Computed values

[HSE06 on r2SCAN geometries] amorphous InGaZnO4, O atom (bonded to 2 Ga and 1 Zn; 2.63 Å from the defect) at an O vacancy holding one H (charge +1; as H on metal; the missing O was bonded to 1 In, 2 Ga and 1 Zn; nearest metals Ga at 1.8 Å, Zn at 2.1 Å, In at 2.3 Å, Ga at 2.3 Å and Ga at 3.4 Å) (remark: such values missed their lab check; a learned potential made the glass): ¹⁷O quadrupole coupling C_Q (eQV_zz/h) = 6.06 MHz
[r2SCAN ΔSCF on r2SCAN+rVV10 geometries] a-SiO2 with CH3 bonded to surface Si at 4.1 groups/nm², O atom (in a molecule with no bond to the surface; bonded to C; accepting an H bond from O) of intact adsorbed hexafluoroacetylacetone (enol), adsorbed at a surface density of 0.69 × 10¹⁴ per cm² (remark: not checked against measurements; one small patch, and a learned potential made the glass; at best metastable, as a reacted form is lower): core-level O 1s binding-energy shift (relative to O bonded to C in gaseous Hhfac) = -1.49 eV, initial-state part of the O 1s shift (relative to O bonded to C in gaseous Hhfac) = -0.51 eV, final-state (screening) part of the O 1s shift (relative to O bonded to C in gaseous Hhfac) = -0.98 eV